{"formula": "Si", "case": "substitutional Sn adjacent to an interstitial F atom, charge 0, spin 1/2, about Cs symmetry, nucleus: Si with 3 Si at 2.33 to 2.34 Å and 1 Sn at 2.51 Å, 2.51 Å from the atom with the most spin, mean of 2 alike", "xc": "r2SCAN on HSE06 geometries", "remark": "this charge is never the stable one; probably depends on the cell's size; the isotropic part lacks core polarization", "isotropic ²⁹Si hyperfine coupling a [MHz]": -36.6, "axial ²⁹Si hyperfine coupling b (A∥ = a + 2b) [MHz]": -2.76}
{"formula": "CH3C(O)CH2O* → CH2C(O)CH2O* + H* on Cu(111)", "xc": "optB88-vdW//rev-vdW-DF2", "remark": "not checked against measurements", "reaction energy (each species adsorbed separately) [eV]": 0.52}
{"formula": "adlayer of atomic Si on Si-terminated PtSi(011) (axes b < a < c)", "case": "supercell area of 1.58 nm²", "xc": "rev-vdW-DF2", "remark": "not checked against measurements; the surface itself rearranges; lies above a mixture of thinner and denser layers in rev-vdW-DF2", "mean formation energy per adsorbate (7.6 per nm², against SiH4(g) and H2(g)) [eV]": -0.14}
{"formula": "bare, unpassivated (110) RuAl", "case": "C atom (in C2H6N; bonded to 3 H and N, and to Ru of the surface) of reacted Sn(NMe2)4 (split into C6H18N3Sn (on Al and Ru) and C2H6N (on Al and Ru)), adsorbed at an areal density of 1.00/nm²", "xc": "RPBE ΔSCF on r2SCAN+rVV10 geometries", "remark": "its lab check passed, but had no case like this; other products may be lower", "core-level C 1s binding energy (from the Fermi level, calibrated to one measured line) [eV]": 285.30}
{"formula": "polar o-phase (Pca21) ZrO2 (010) film with 6 layers of metal ions and vacuum on both sides", "case": "bare 1×2 slab, polar axis along c", "xc": "PBEsol on r2SCAN+rVV10 geometries", "remark": "not checked against measurements", "surface energy (mean of both faces) [J/m²]": 1.70, "energy relative to the bulk monoclinic (P21/c) phase [meV per cation]": 525.2, "energy of the crystal that it was cut from relative to the bulk monoclinic (P21/c) phase [meV per cation]": 52.3, "magnitude of the difference between its faces' vacuum levels [eV]": 0.66}
{"formula": "Pd + Hf system (two neutral atoms in free space)", "case": "energies in the center-of-mass system, collision at zero impact parameter, lowest state found", "xc": "scalar-relativistic ωB97M-V", "remark": "not checked against measurements", "distance of closest approach (at 300 eV) [Å]": 0.944, "distance of closest approach (at 1000 eV) [Å]": 0.717, "distance of closest approach (at 3000 eV) [Å]": 0.529}
{"formula": "Al3Ti", "sg": "I4/mmm", "case": "Al vacancy, site of multiplicity 4 and symmetry -4m2, D022 structure", "xc": "r2SCAN", "relaxation volume (108-site supercell) [Å³]": -2.2}
{"formula": "[Sr(H2O)9]²⁺(aq) + Cl⁻(aq) ⇌ [SrCl(H2O)7]⁺(aq) + 2 H2O", "xc": "PBE0-D3(BJ)/SMD//B3LYP-D4 with 12 explicit outer waters", "remark": "the same calculation in ωB97M-V/SMD missed its lab check; the method's mean absolute error on like measurements is 2.2 log units", "log10 of the binding constant at 25 °C": 0.4}